First-principles data

Ba2RuAu (space group R3m, no. 160) | LDA (remark: doubtful) | mean Fermi velocity 2.901 10⁵ m/s
NaCl-type lanthanum monosulfide, in the ThS lattice | r2SCAN+rVV10 (remark: doubtful) | mean Fermi velocity 7.922 10⁵ m/s
fcc palladium | r2SCAN | mean Fermi velocity 2.928 10⁵ m/s | shear modulus (Hill average) 41.35 GPa | Young's modulus (Hill average) 115.5 GPa | energy relative to the P63/mmc structure -14.95 meV/atom | Poisson's ratio (Hill average) 0.396 | longitudinal speed of sound in a polycrystal 4.521 km/s [expt.: shear modulus 43.5 GPa (fcc), Young's modulus 121 GPa, Poisson's ratio 0.39 (fcc), longitudinal speed of sound 4.64 km/s (cubic, 0 K)]
tetragonal CsO2 (space group I4/mmm), +1.2% biaxial strain in the (001) plane | LAK | mean Fermi velocity 0.938 10⁵ m/s
ScRhPtSn (space group I-4m2) | LDA | mean Fermi velocity 2.701 10⁵ m/s
AsAlNSb (space group P3m1, no. 156), in the InAlNSb lattice | HSE06 (remark: doubtful) | mean Fermi velocity 9.770 10⁵ m/s
ScPt2Zn (space group P4/mmm, no. 123) | PBEsol+SOC (remark: doubtful) | mean Fermi velocity 7.382 10⁵ m/s
AuCu3 (space group Pmm2, no. 25) | r2SCAN (remark: doubtful) | mean Fermi velocity 9.307 10⁵ m/s
V2MoNi (space group P4/mmm, no. 123), P = 1.5 GPa | LDA (remark: doubtful) | mean Fermi velocity 2.423 10⁵ m/s
Sr2CoGe (space group R3m, no. 160), under uniaxial strain of -1% in the [0001] direction | PBEsol (remark: doubtful) | mean Fermi velocity 2.581 10⁵ m/s
omega-titanium, +1% axial strain along [0001] at fixed cross-section | optB88-vdW | mean Fermi velocity 2.233 10⁵ m/s
CuAg3 (space group Pm-3m, no. 221) | SCAN | mean Fermi velocity 10.36 10⁵ m/s
MgZnGa (space group I4mm, no. 107) | HSE06 (remark: doubtful) | mean Fermi velocity 14.03 10⁵ m/s
manganese telluride (MnTe) (space group P4/nmm, no. 129) | rVV10 (remark: not the ground state; doubtful) | mean Fermi velocity 2.537 10⁵ m/s
tetragonal TiRh | HSE06 | mean Fermi velocity 5.623 10⁵ m/s
TiNi2Pt (space group P4/mmm, no. 123), (001) in-plane biaxial strain of -1.5% | PBEsol | mean Fermi velocity 2.842 10⁵ m/s | energy relative to the unstrained cell 7.039 meV/atom | mean in-plane stress, positive in tension -5.948 GPa
HfSe (space group P63/mmc) | PBEsol (remark: doubtful) | mean Fermi velocity 4.506 10⁵ m/s
InBi (space group P4/mmm) | rSCAN (remark: doubtful) | mean Fermi velocity 8.842 10⁵ m/s
AgAuNiSn (space group P3m1, no. 156), P = 5 GPa | AM05 (remark: doubtful) | mean Fermi velocity 5.931 10⁵ m/s
Au2InSn (space group P4/mmm, no. 123), in the Au2AgSn lattice | WC (remark: doubtful) | mean Fermi velocity 8.942 10⁵ m/s
hcp cadmium, P = 1.5 GPa | optB88-vdW (remark: doubtful) | mean Fermi velocity 11.72 10⁵ m/s
NbNi2Al (space group P4/mmm, no. 123) | rSCAN (remark: doubtful) | mean Fermi velocity 4.523 10⁵ m/s
BaZrN2 (space group R-3m, no. 166), (10-10) in-plane biaxial strain of -0.8% | PBEsol | mean Fermi velocity 2.989 10⁵ m/s | energy relative to the unstrained cell 2.425 meV/atom | mean in-plane stress, positive in tension -2.820 GPa
ZrInAl2 (space group P4/mmm) | HSE06 (remark: doubtful) | mean Fermi velocity 6.702 10⁵ m/s
CaIn2Sb (space group P4/mmm, no. 123), P = 4.5 GPa | r2SCAN+rVV10+SOC (remark: doubtful) | mean Fermi velocity 8.313 10⁵ m/s
Ag2NiAu (space group P4/mmm, no. 123) | TPSS | mean Fermi velocity 4.513 10⁵ m/s
Sn (space group Pm-3m) | rev-vdW-DF2 (remark: doubtful) | mean Fermi velocity 12.96 10⁵ m/s | elastic constant C11 103.3 GPa | elastic constant C12 10.94 GPa
CuInSTe (space group R3m, no. 160) | HSE06 (remark: doubtful) | mean Fermi velocity 3.703 10⁵ m/s
L12 LaSn3 (space group Pm-3m) | AM05 | mean Fermi velocity 6.394 10⁵ m/s
Sr2PtHg (space group R3m) | r2SCAN+SOC (remark: doubtful) | mean Fermi velocity 5.042 10⁵ m/s
CaNi2Al (space group P4/mmm, no. 123) | PBEsol (remark: doubtful) | mean Fermi velocity 4.001 10⁵ m/s
MgAg2Zn (space group P4/mmm, no. 123), in the MgAg2Sn lattice | HSE06 (remark: doubtful) | mean Fermi velocity 13.83 10⁵ m/s